Sc-Ru-Zn compound Sc2RuZn2 [No. 139], (110) slab, 6.8 Å thin film
functional: HSE
remark: doubtful
density of states within about 0.2 eV of the Fermi level: 0.417 states/eV per atom

NiAs-type NiPo
functional: DFT-LDA
lowest optical phonon at the zone centre (negative if imaginary): 93.87 cm⁻¹

scandium hafnium antimonide (Sc3Hf2Sb3) [No. 193], germanium-on-antimony substitution, sublattice concentration 1/12
functional: mBEEF
remark: doubtful: it includes the strain energy of another functional's geometry
substitution energy: 0.21 eV

SrBiO2Br [No. 11]
functional: DFT-LDA
remark: doubtful: it includes the strain energy of another functional's geometry
energy of formation: -2.25 eV per atom